amorphous InGaZnO4 (cooled at 3 K/ps), In atom (neighbours O at 2.05, 2.15 and 2.33 Å; nearest metal Ga at 3.20 Å; 1.7 Å from the defect) with the most spin in its sphere at an O vacancy (charge +1; the missing O was bonded to 1 In, 1 Ga and 2 Zn; nearest metals In at 1.7 Å, Ga at 2.0 Å, Zn at 2.3 Å, Zn at 2.6 Å and Ga at 3.5 Å)
functional: HSE06 on r2SCAN geometries
remark: a learned potential made the glass; this form is never the stable one in HSE06
s-projected atomic spin population (PAW sphere): 0.230 electrons
p contribution to the atom's net spin in its projector augmented-wave (PAW) sphere: 0.110 electrons
d-orbital spin population in the atom's PAW sphere: -0.004 electrons